First-principles data

HSE06 gives triclinic BeInAl2AsSe4 (space group P1) a calculated bandgap of 3.0 eV. HSE06 predicts that rhombohedral Ge2(CN2)3 (space group R-3c) has a calculated bandgap of 4.0 eV.